Crystal, System, Theory, Remark, "Calculated thin-slab bandgap (before the etch step, surface states included) [eV]", "Slab valence band maximum (VBM) including surface states, relative to vacuum, before reaction [eV]", "Slab conduction band minimum (CBM) including surface states, relative to vacuum, before reaction [eV]", "Calculated electronic band gap of the thin slab in the transition structure, with surface states included [eV]", "Calculated gap between the highest occupied and lowest unoccupied levels of the thin slab, surface states included, after the step and loss of any gaseous product [eV]", "Slab HOMO energy vs. vacuum after reaction, with any gas-phase product removed [eV]"
β-Si3N4(0001) with 6.0 NH2 and 6.0 NH per nm², "etch step (*N)TiF3 + HCl(g) → *NH + TiClF3(g) (HCl breaking the last Ti-N back bond; once the site has reacted with 2 HF; Ti in place of the reacting Si atom; the site also has a dative bond to *NH; the site also has a dative bond to *NH2), 1.50 nm² cell", HSE06-D3(BJ)//r2SCAN+rVV10, the reference surface relaxed to a lower form, 3.70, -5.42, -1.73, 2.29, 4.14, -4.87